| Crystal | Space group | Method | Remark | Result |
|---|---|---|---|---|
| Sn₃Pd₁₃Ni₄ | Pmm2, #25 | r2SCAN | - | volume 14.7 Å^3/atom |
| Pt₉Pd | P4/m, #83 | r2SCAN | - | density ρ 20.28 g/cm³; decomposition energy ΔEd (compound minus competing phases) 3 meV per atom; cohesive energy (E_coh) 5.53 eV/atom; density of states at the Fermi level 1.66 per eV per atom |
| (100)-oriented CuK₂P surface | Cmcm, #63 | r2SCAN+rVV10 | - | IP 1.55 eV |
| Al₂MnLi | P4/mmm, #123 | r2SCAN | - | net magnetization 0.00 μ_B/atom |
| GeSbBr8 | C2 | r2SCAN+rVV10 | - | E_f -0.58 eV/atom |
| (103)-oriented ZrScMgN₃ surface | Imm2, #44 | r2SCAN | - | surface formation energy 1.31 J m-2 |
| Au₃RhSb₂ | P2₁/c, #14 | r2SCAN+rVV10 | - | density ρ 13.08 g/cm³; decomposition energy ΔEd (compound minus competing phases) 61 meV per atom; cohesive energy (E_coh) 4.00 eV/atom; density of states at the Fermi level 0.25 per eV per atom |
| Al₂Co₃Mn₃Y₄ | P-6m2, #187 | r2SCAN | - | net magnetization 0.04 μ_B/atom |
| Ni6GaAl | P4/mmm | r2SCAN | - | maximum magnetic moment on an individual atom 0.37 Bohr magnetons; magnetization 0.24 T; spin polarization ratio at the Fermi energy (absolute value) 59 %; energy change from FM to the most stable non-FM ordering 28 meV per magnetic atom |
| PdRb₂Se₂ | Immm, #71 | HSE06 | - | computed energy band gap 1.83 eV |
| MoW₂O₇ | P1, #1 | r2SCAN+U+rVV10 | - | density ρ 7.05 g/cm³; decomposition energy ΔEd (compound minus competing phases) 147 meV per atom |
| AlGaCo | Cmcm, #63 | r2SCAN | - | net magnetization 0.00 μ_B/atom |
| ZrAl₂O₅ | Cmcm, #63 | HSE06 | - | computed energy band gap 6.46 eV |
| AlCo₄Fe₂Ge | P4/mmm, #123 | r2SCAN | - | net magnetization 1.38 μ_B/atom |
| MoAl₃Si₂O₁₀ | Pm, #6 | HSE06 | - | computed energy band gap 3.50 eV |
| (101)-oriented TiCuK₂O₄ surface | P-4n2, #118 | r2SCAN+rVV10 | may be polar | surface formation energy 0.49 J m-2 |
| CdZnTe2 | P-4m2 | AFQMC on cohesion (with the RPA's size correction) | - | AFQMC atomization energy per atom 2.35 eV/atom; relative correlation contribution to the cohesive energy 44 % |
| N₃O₁₆Zr₄P₂HF₁₀ | P1, #1 | GW (G₀W₀@HSE06) | - | computed energy band gap 7.66 eV |
| Ni6Ga3SiAs2 | Pmn21 | r2SCAN | - | volume 13.1 Å^3/atom |
| (10-2)-oriented SnHgNaK surface | P2₁/m, #11 | r2SCAN+rVV10 | - | electron work function 3.17 eV |
| GeV2O7 | P21/c | r2SCAN+rVV10 | - | E_f -2.30 eV/atom |
| FeZn₂LiS₄ | Pmc2₁, #26 | r2SCAN | - | computed energy band gap 0.00 eV |
| Pt₃Ir₃Zr₂ | Pmmm, #47 | PBEsol | - | net magnetization 0.00 μ_B/atom |
| Al₂Cu₃O₆ | C2/m, #12 | r2SCAN+U | - | density ρ 5.35 g/cm³ |